tin germanide (SnGe7) (P-43m) | r²SCAN+rVV10 | magnetic moment per atom 0.00 μB/atom
Ba5Ge3O (P4/ncc) | r²SCAN+rVV10 (remark: the magnetic order is undecided) | magnetic moment per atom 0.18 μB/atom
Rb4Hf2B7N7F12 (P-3) | r²SCAN | magnetic moment per atom 0.00 μB/atom
Ti3C2As (P63/mmc) | GGA-PBEsol | magnetic moment per atom 0.00 μB/atom
LaY2Hf6N9 (P-31m) | r²SCAN | magnetic moment per atom 0.00 μB/atom
Sc3Cu5 intermetallic (P4/mmm) | GGA-PBEsol | magnetic moment per atom 0.00 μB/atom
Fe8B2Sb (P422) | r²SCAN | magnetic moment per atom 1.83 μB/atom
hafnium aluminum carbide (HfAl4C4) (P-3m1) | HSE | magnetic moment per atom 0.00 μB/atom